Zr₃N₂ (R-3c, No. 167), (0001)-oriented surface, 7.9 Å film | LDA (remark: doubtful) | electronic density of states near the Fermi level (within about 0.2 eV) 0.601 states/eV per atom
GeAlAsSe (P4/mmm, No. 123), (110)-oriented surface, 13.7 Å film | PBE | electronic density of states near the Fermi level (within about 0.2 eV) 0.230 states/eV per atom
MnFe₆ (C2/m, No. 12), (100)-oriented surface, 13.1 Å film | BLYP | electronic density of states near the Fermi level (within about 0.2 eV) 1.064 states/eV per atom | near-EF spin polarization 21.88 % | largest atomic spin magnetic moment 2.760 μB
merenskyite (palladium ditelluride), (10-10)-oriented surface, 17.7 Å film | r2SCAN | electronic density of states near the Fermi level (within about 0.2 eV) 0.376 states/eV per atom
hR3-calcium disilicide, (10-11)-oriented surface, 16.1 Å film | PBE | electronic density of states near the Fermi level (within about 0.2 eV) 0.347 states/eV per atom
ordered Ta₀.₅Nb₀.₅N (Pmm2, No. 25), (010)-oriented surface, 7.3 Å film | r2SCAN | electronic density of states near the Fermi level (within about 0.2 eV) 0.489 states/eV per atom
NiBi₂ (C2/m, No. 12), (001)-oriented surface, 10.9 Å film | LDA | electronic density of states near the Fermi level (within about 0.2 eV) 0.532 states/eV per atom
PdNiGeSi (P2₁, No. 4), (001)-oriented surface, 16.7 Å film | r2SCAN+rVV10 | electronic density of states near the Fermi level (within about 0.2 eV) 0.386 states/eV per atom
HfTaTe₄ (P2/m, No. 10) | r2SCAN+rVV10 (remark: doubtful) | electronic density of states near the Fermi level (within about 0.2 eV) 0.489 states/eV per atom
InGaNSb (R3m), (11-20) surface, 5.8 Å film | PBE (remark: doubtful) | electronic density of states near the Fermi level (within about 0.2 eV) 0.135 states/eV per atom
iron (Fm-3m, No. 225), (001)-oriented surface, 18.7 Å film | r2SCAN+rVV10 (remark: doubtful) | electronic density of states near the Fermi level (within about 0.2 eV) 1.814 states/eV per atom
NbWGe₂Si₂, thin (100)-oriented layer, about 12 Å thick (on the ordered crystal's own axes), with V for the outermost Ge | LDA | electronic density of states near the Fermi level (within about 0.2 eV) 0.681 states/eV per atom
TiTa (Cmmm) | PBEsol | electronic density of states near the Fermi level (within about 0.2 eV) 1.706 states/eV per atom | average vF 3.681 10⁵ m/s
indium bismuthide (P4/nmm, No. 129), (100)-oriented surface, 14.9 Å film | PBE (remark: doubtful) | electronic density of states near the Fermi level (within about 0.2 eV) 0.438 states/eV per atom
TiMoCo (Ima2) | PBEsol | electronic density of states near the Fermi level (within about 0.2 eV) 1.033 states/eV per atom
AuSn2 (Pbca), (001) surface, 5.9 Å film | PBEsol (remark: doubtful) | electronic density of states near the Fermi level (within about 0.2 eV) 0.332 states/eV per atom
dicobalt carbide (Pnnm, No. 58), (100)-oriented surface, 8.6 Å film | LDA | electronic density of states near the Fermi level (within about 0.2 eV) 1.045 states/eV per atom | near-EF spin polarization -41.75 % | largest atomic spin magnetic moment 0.739 μB
Pt₂Ni₃ (C2/m, No. 12), (100)-oriented surface, 3.7 Å film | PBE (remark: doubtful) | electronic density of states near the Fermi level (within about 0.2 eV) 1.770 states/eV per atom
Ta₂W₂TiC₅ (I4/mmm, No. 139), (110)-oriented surface, 6.6 Å film | r2SCAN | electronic density of states near the Fermi level (within about 0.2 eV) 0.511 states/eV per atom
ZrTiVN₃ (P3m1, No. 156), (11-20)-oriented surface, 9.1 Å film | PBEsol | electronic density of states near the Fermi level (within about 0.2 eV) 0.505 states/eV per atom
CoNiGeSi (P21), (001) surface, 4.5 Å film | PBEsol | electronic density of states near the Fermi level (within about 0.2 eV) 0.618 states/eV per atom
hcp Pd (P63/mmc), (0001) surface, 4.6 Å film | r2SCAN | electronic density of states near the Fermi level (within about 0.2 eV) 1.979 states/eV per atom
ordered In₀.₅Al₀.₅Bi (Amm2, No. 38) | PBE+D3(BJ) | electronic density of states near the Fermi level (within about 0.2 eV) 0.358 states/eV per atom | average vF 9.703 10⁵ m/s
Sc3Pb (I4/mmm) | r2SCAN | electronic density of states near the Fermi level (within about 0.2 eV) 1.202 states/eV per atom | average vF 2.002 10⁵ m/s
CsLaSi₄ (C222₁, No. 20), (110)-oriented surface, 6.7 Å film | PBE (remark: doubtful) | electronic density of states near the Fermi level (within about 0.2 eV) 0.310 states/eV per atom
HfTaNbC₃ (Imm2, No. 44), (010)-oriented surface, 9.0 Å film | PBEsol | electronic density of states near the Fermi level (within about 0.2 eV) 0.238 states/eV per atom
CuSnO₂ (P4mm, No. 99) | rev-vdW-DF2 (remark: doubtful) | electronic density of states near the Fermi level (within about 0.2 eV) 0.410 states/eV per atom | average vF 3.445 10⁵ m/s
ordered ZrSi₁.₅Ge₀.₅ (C2, No. 5), (100)-oriented surface, 9.0 Å film | PBE | electronic density of states near the Fermi level (within about 0.2 eV) 0.477 states/eV per atom
ordered W₀.₅Mo₀.₅, thin (001)-oriented layer, about 9 Å thick ({110} on the underlying cubic axes), with Nb for the outermost Mo | r2SCAN | electronic density of states near the Fermi level (within about 0.2 eV) 0.664 states/eV per atom
Ag, (111) film, about 9 Å thick, with Fe for the outermost Ag | PBE | electronic density of states near the Fermi level (within about 0.2 eV) 1.236 states/eV per atom | near-EF spin polarization -76.43 % | largest atomic spin magnetic moment 3.089 μB
NbCd₃ (Pm-3m, No. 221), (111)-oriented surface, 9.8 Å film | PBEsol | electronic density of states near the Fermi level (within about 0.2 eV) 0.948 states/eV per atom
NbW₂Mo (Cmm2, No. 35), (010)-oriented surface, 4.5 Å film | revPBE | electronic density of states near the Fermi level (within about 0.2 eV) 0.862 states/eV per atom